First-principles data

HSE06@PBE gives Na₂PtC₂ in No. 164 a theoretical maximum bandgap in the neighbourhood of the Fermi energy of 1.065 eV and a theoretical energy gap between occupied and unoccupied states of 1.065 eV.

Stillinger-Weber (force field) gives ZnCd₃S₃Se in No. 38 a mean atomic volume of 24.3 Å^3/atom.

PBE gives the (101̄0) face of MnZnTe₂ in No. 164 (3.6 Å slab) a density of states within about 0.2 eV of the Fermi energy of 0.370 states/eV per atom, a DOS spin polarization near E_F of 31.44 % and a largest atomic spin magnetic moment of 4.144 μB.

LDA predicts that LaBiPb₂ in No. 123 has a ΔE_f of -0.55 eV/atom.

PBE gives Ge₂SiN₄ in No. 160 a unit-cell edge length a of 5.757 angstrom, a lattice constant c of 14.09 angstrom, a ρ_calc of 5.651 g/cm³, a mean nearest-neighbour distance of 1.882 angstrom and a Si–neighbour distance averaged over the 4 closest atoms of 1.874 angstrom.

HSE06@PBE predicts that a 2D sheet of BiSbSe₂Te in No. 166 (1L) has a CBM depth below vacuum of 4.43 eV.

RPBE gives Hf2ZrTiO8 in P1 a theoretical bandgap energy of 3.09 eV.

MACE-MPA-0+D3(BJ) (machine-learned potential) predicts that BaSrTi2O6 in I4mm has a mean atomic volume of 12.5 Å^3/atom.

PBE+D3(BJ) predicts that a 2D sheet of skippenite (Bi₂Se₂Te) in No. 166 (2L) has a mean nearest-neighbour distance of 2.943 angstrom, a vertical height h between the lowest and highest atoms of 16.98 angstrom and a mean layer spacing of 9.689 angstrom.

PBE gives the (001) face of monoclinic HfO₂ in No. 14 (10.5 Å slab) (remark: doubtful: a label or description may not fit the structure that was computed) an ionisation energy of 7.18 eV.

SCAN predicts that LaLuY₂O₆ in No. 6 has a mean atomic volume of 14.0 Å^3/atom.

PBE gives P at the B position (PB) (site 3 of 4) in Fe₃CoB₄ in No. 6 (doped with 6.25% phosphorus) a density of states within about 0.4 eV of the Fermi energy of 0.752 states/eV per atom, a DOS spin polarization near E_F of -53.83 %, a net spin magnetisation per cell of 11.67 μB and a largest atomic spin magnetic moment of 1.428 μB.

PET-OMAD-S+D3(BJ) (machine-learned potential) predicts that a sheet of SnSSe in P3m1 (3 layers) has a cleavage energy of 0.57 J/m².

PBE gives the (10-10) surface of hexagonal FeGe in P6/mmm (11.5 Å film) a work function of 4.48 eV.

LDA gives the (001) face of B-Ta₂O₅ in No. 15 (13.4 Å slab) an ionisation energy of 8.67 eV.

PBEsol predicts that CrF₂ in No. 14 (-1.2% biaxial strain in the (100) plane) has a theoretical maximum bandgap in the neighbourhood of the Fermi energy of 0.809 eV and a theoretical energy gap between occupied and unoccupied states of 0.809 eV.

r²SCAN0 predicts that the (010) face of Na₂LiRh₃O₆ in No. 12 (9.4 Å slab) has a CBM depth below vacuum of 2.47 eV.

PBE gives Ta2Co4AlAg in Cmmm a density of states within about 0.4 eV of the Fermi energy of 0.815 states/eV per atom, a DOS spin polarization near E_F of 16.19 %, a largest atomic spin magnetic moment of 0.293 μB and an enthalpy of mixing ΔH_mix from the P4/mmm end members TaCo₂Ag and TaCo₂Al of 10.48 meV per atom.

HSE06 gives the (112̄0) face of Sn₂SSe in No. 166 (4.2 Å slab) a theoretical lowest direct bandgap of 2.088 eV.

PBE predicts that neutral Al on the In site (AlIn) (site 2 of 2) in In₂AlGaS₆ in No. 146 (relative to the pure elements, supercell of 30 atoms) (remark: doubtful: it includes the strain energy of another functional's geometry) has a formation energy of -1.45 eV.

MS2 predicts that the (010) face of Ge₃SSeTe in No. 8 (10.0 Å slab) has an ionisation energy of 5.09 eV.

r²SCAN predicts that a neutral H interstitial in GeC in Imm2 (30-atom cell) has a density of states within about 0.4 eV of the Fermi energy of 0.247 states/eV per atom.

HSE06 gives the (112̄0) face of GaAlN₂ in No. 156 (9.4 Å slab) a CBM depth below vacuum of 3.00 eV.

PBEsol predicts that the (010) face of IrCu₂Al₃ in No. 65 (12.5 Å slab) has a mean nearest-neighbour distance of 2.563 angstrom, a slab thickness between the outermost nuclei of 10.72 angstrom and a minimum nearest-neighbour distance of 2.551 angstrom.